Calculated properties

N12 gives a 2D sheet of 1T-TaTe₂ [#164] (2-layer-thick film) a density of states within about 0.2 eV of the Fermi level of 0.618 states/eV per atom.
r2SCAN gives the (100) surface of tetragonal IrPdZnSn intermetallic [#119] (10.3-Å-thick slab) a density of states within about 0.2 eV of the Fermi level of 0.385 states/eV per atom.